DFT results

Compound & System & Method & Remark & IR intensity gained per cell (single-line equivalent at equal height) [km/mol] \\
\hline
clean, 2×1-reconstructed (001) face of silicon & gain peak (mostly the symmetric B-H stretch of BH2 bonded to Si) in the infrared difference spectrum (after less before, reacting groups only, field normal to the surface, 20 cm-1 line width) of the step BH3(g) → BH2* + H* (at the two atoms of one dimer (bare Si and bare Si)), cell area 2.4 nm² & r2SCAN+rVV10 & not checked against measurements; this method's intensities are noisy on Si and Ge, and weak ones by twofold or more; the product may have lower forms & 29 \\
a-SiO$_2$ (4.1 OH/nm²) & gain peak (mostly the bend of OH bonded to Si) in the infrared difference spectrum (after less before, reacting groups only, field normal to the surface, 20 cm-1 line width) of the step O-SiHCl2* + H2O → O-SiHCl(OH)* + HCl (earlier: SiHCl3 binds at O-H and loses Cl as HCl), cell area 1.5 nm² & r2SCAN+rVV10 & not checked against measurements; one small patch, and a learned potential made the glass; the product may have lower forms & 50 \\
Ge(100)-(2×1), with one H on each dimer atom & gain peak (mostly the umbrella of CH3 bonded to N; the lower in wavenumber of 2 such) in the infrared difference spectrum (after less before, reacting groups only, field normal to the surface, 20 cm-1 line width) of the step Ge-H* + SiMe3(NMe2) → Ge-NMe2* + SiHMe3, 1.3 nm² cell & r2SCAN+rVV10 & not checked against measurements; this method's intensities are noisy on Si and Ge, and weak ones by twofold or more; the product may have lower forms & 1.0 \\
α-Al$_2$O$_3$(0001) (hydroxylated, bridging OH: 15.3 nm⁻²) & gain peak (mostly the O-H stretch of hydrogen-bonded OH bonded to two Al and Hf; the higher in wavenumber of 2 such) in the infrared difference spectrum (after less before, reacting groups only, field normal to the surface, 20 cm-1 line width) of the step O-H* + HfI4 → O-HfI3* + HI, cell area 1.4 nm² & r2SCAN+rVV10 & not checked against measurements; the product may have lower forms & 7.7 \\
β-Si3N4(0001) with 6.0 NH2 and 6.0 NH per nm² & gain peak (mostly the bend of CH bonded to two C and Hf) in the infrared difference spectrum (after less before, reacting groups only, field normal to the surface, 20 cm-1 line width) of the step N-H* + HfCp(NMe2)3 → N-Hf(C5H5)(NMe2)2* + HNMe2, 1.5 nm² cell & r2SCAN+rVV10 & not checked against measurements; the product may have lower forms & 11 \\
hydroxylated monoclinic HfO2(-111), with 2.3 terminal OH and 2.3 bridging OH per nm² & gain peak (mostly the O-H stretch of hydrogen-bonded OH bonded to two Hf) in the infrared difference spectrum (after less before, reacting groups only, field normal to the surface, 20 cm-1 line width) of the step O-H* + HfBr4 → O-HfBr3* + HBr, 1.3 nm² cell & r2SCAN+rVV10 & not checked against measurements; the product may have lower forms & 25 \\
clean Si0.75Ge0.25(001)-2×1 & gain peak (mostly the Si-H stretch of SiH bonded to Ge and two Si) in the infrared difference spectrum (after less before, reacting groups only, field normal to the surface, 20 cm-1 line width) of the step Si2H6(g) → Si2H5* + H* (at the two atoms of one dimer (bare Si and bare Si)), 2.4 nm² cell & r2SCAN+rVV10 & not checked against measurements; this method's intensities are noisy on Si and Ge, and weak ones by twofold or more; the product may have lower forms & 12 \\